First-principles data

formula & space group & case & theory & remark & result \\
\hline
MnAl$_{31}$Bi$_{16}$P$_{16}$ & #5 & - & r2SCAN+rVV10 & the magnetic order is undecided & magnetization M 0.06 Bohr magnetons per atom \\
Ca$_6$Tl$_5$ & #71 & - & r2SCAN+rVV10 & - & bulk modulus K 32 GPa \\
α-WB & I41/amd & (112) surface & DFT (PBEsol) & - & E$_{vac}$ − E$_F$ 4.89 eV \\
Cd$_2$Ge$_2$As$_3$P & #5 & - & r2SCAN meta-GGA & - & atomic volume 24.5 Å³ per atom \\
LuSc$_7$In$_{24}$S$_{48}$ & #146 & - & r2SCANh & - & ΔE$_f$ -1.12 eV/atom \\
Hf$_2$NiSi$_2$ & #12 & - & r2SCAN meta-GGA & - & atomic volume 15.5 Å³ per atom \\
ZnAlAsSe & #160 & bismuth incorporated on the selenium sublattice & r2SCAN, against HSE06's band edges & - & acceptor transition level relative to the valence band maximum 0.91 eV; trap depth of the deepest defect level, relative to the nearest band edge 0.91 eV \\
FeNi$_5$Al$_2$ & #65 & - & r2SCAN meta-GGA & - & maximum magnetic moment on an individual atom 2.92 μB; magnetisation μ$_{0M}$ 0.54 T; magnitude of the spin polarisation P at the Fermi energy 48 %; energy gain of the FM state over the most stable alternative spin configuration 56 meV per magnetic atom \\